IrSn₂, film with its surfaces parallel to the (311) planes, about 8 Å thick, with Pb for the outermost Sn
functional: DFT-HSE06
DOS near E_F (about ±0.2 eV): 0.496 states/eV per atom

ScNiSn, film with its surfaces parallel to the (100) planes, about 10 Å thick, with In for the outermost Sn
functional: BEEF-vdW
workfunction: 4.33 eV

Ca2Ni4AlSi3 in P-4m2, neutral Si-on-Ni antisite (site 1 of 3), 30-atom cell, from the pure elements
functional: DFT-PBEsol
E_form: 0.39 eV

orthorhombic Sr₃MgIn in Cmcm, No. 63, (001) facet, 8.7 Å film
functional: DFT-HSE06
workfunction: 2.94 eV

orthorhombic CdZn₂Te₃ in Imm2, No. 44, (010) facet, 6.6 Å film
functional: bond-order (force field)
surface formation energy: 0.71 J m⁻²

Y8As3Te4S in R-3m
functional: LAK
DOS near E_F (about ±0.4 eV): 0.362 states/eV per atom

orthorhombic FeCoNi₄ in Pmm2, No. 25, (110) facet, 6.0 Å film
functional: r2SCAN+rVV10
workfunction: 5.05 eV

Ti3Nb2Ru5 in P4/mmm, (110) surface, 4.3 Å film
functional: DFT (LDA)
remark: doubtful
DOS near E_F (about ±0.2 eV): 0.657 states/eV per atom